| Crystal | Symmetry | Case | Theory | Remark | Result | experimental value |
|---|---|---|---|---|---|---|
| UAs2 | P4/nmm | (100) surface, 7.8 Å film | DFT-PBEsol | - | surface formation energy 1.5 J/m² | - |
| RuMo2V3(010) surface | Cmmm | slab thickness = 19.2 Å | DFT-r2SCAN | - | surface formation energy 2.9 J/m² | - |
| iron | P6/mmm | - | MGGAC | - | mean density of states in a window of roughly ±0.2 eV centred on EF 0.800 states/eV per atom; Fermi-surface average of vF 3.167 10⁵ m/s; spin polarisation of the electronic states near the Fermi level -70.20 %; largest local spin magnetic moment μ_spin 2.705 μB | Fe (fcc, Fm-3m): ordered moment = 0.7 μB (for Fe, metastable fcc phase) |
| ZrCaAs2O8 | C2/m | - | DFT-HSE06 | - | hole effective mass mh* harmonically averaged over directions 2.382 m0 | - |
| MoKCs2BrCl5 | I4mm | - | MACE-MPA-0+D3(BJ) (machine-learned potential) | - | frequency of the highest optical mode at Γ in the computed cell 307.2 cm^-1; ΔH_mix relative to Cs2KMoBr6 (Fm-3m) and Cs2KMoCl6 (Fm-3m) 0.026 meV per atom | - |
| barium cobalt tantalate | P-3m1 | - | BEEF-vdW | - | largest local spin magnetic moment μ_spin 2.602 μB | - |
| Rh2ZnB | Cmcm | (110) surface, 11.2 Å film | DFT-HSE06 | - | mean density of states in a window of roughly ±0.2 eV centred on EF 0.277 states/eV per atom | - |
| MoVTi6C4 | R3m | neutral Ti-site vacancy (site 1 of 2), cell size N_atoms = 24 | DFT-HSE06 | - | mean density of states in a window of roughly ±0.4 eV centred on EF 0.425 states/eV per atom | - |
| CuHf2Si4 | Cmcm | - | DFT-PBEsol | - | mean atomic volume 15 Å3/atom | - |
| Ni2Zr3HfGe2Si2 | Cm | - | SevenNet-l3i5 (machine-learned potential) | - | polycrystalline shear wave velocity 2.910 km s⁻¹; Debye temperature (elastic) 380.9 K | - |
| IrCa2B | R3m | neutral B-site vacancy, cell size N_atoms = 28 | DFT-PBEsol | - | mean density of states in a window of roughly ±0.4 eV centred on EF 0.574 states/eV per atom | - |
| Pt6Y2P | C2/m | S incorporated on the P sublattice, x_S = 16.7% | TM | - | mean density of states in a window of roughly ±0.4 eV centred on EF 0.403 states/eV per atom | - |
| Zn3Cd3Mg2O8 | Pm | neutral Zn-on-Mg antisite defect (site 1 of 2), cell size N_atoms = 32 | DFT-HSE06 | - | calculated largest spacing between adjacent energy levels near the Fermi level 1.968 eV; calculated energy separation between the highest filled and lowest empty states 1.968 eV | - |
| Ge2Bi2Se5 | Cm | (010) surface, 5.7 Å film | DFT-HSE06 | doubtful: it includes the strain energy of another functional's geometry | surface formation energy 0.1 J/m² | - |
| SrMg2Rh | R3m | Cd substituting for Mg (site 1 of 2), 1 in 16 | DFT-PBEsol | - | substitution energy -0.3 eV | - |
| CuAgY | I4mm | - | DFT-r2SCAN | - | lattice parameter along the a axis 3.579 Å; cell length c 9.085 Å | - |
| V3Zn2O8 | C2/m | - | mBEEF | - | largest local spin magnetic moment μ_spin 1.155 μB | - |
| layered perovskite distrontium ruthenate(001) surface | I4/mmm | slab thickness = 6.3 Å | DFT (LDA) | - | E_vac − EF 2.8 eV | - |
| CdNaRbO2(001) surface | C2/c | slab thickness = 4.8 Å | MACE-MPA-0 (machine-learned potential) | - | surface formation energy 0.3 J/m² | - |
| Sc2Sr3O6 | I4/mmm | Na incorporated on the Sr sublattice (8-fold site), substituted fraction x = 1/9 | DFT-r2SCAN | doubtful: the moment doesn't fit the electron count, so bands are partly filled on this k-mesh | net magnetic moment of the simulation cell (spin only) 0.881 μB; largest local spin magnetic moment μ_spin 0.082 μB | - |
| Co3Si | P63/mmc | - | DFT (LDA) | - | mean density of states in a window of roughly ±0.4 eV centred on EF 1.350 states/eV per atom | - |
| TiZrAs2(11-20) surface | R3m | slab thickness = 3.7 Å | DFT-r2SCAN | - | E_vac − EF 4.4 eV | - |
| cobalt(III) chloride | - | neutral Co-site vacancy in a sheet, 32-atom host supercell, Cl-rich regime | r2SCAN+rVV10 | doubtful: the cell isn't fully relaxed | E_form 2.4 eV | - |
| Cu4NiCo5 | P3m1 | - | DFT (LDA) | - | mean density of states in a window of roughly ±0.4 eV centred on EF 1.009 states/eV per atom; spin polarisation of the electronic states near the Fermi level -53.76 %; largest local spin magnetic moment μ_spin 1.590 μB | - |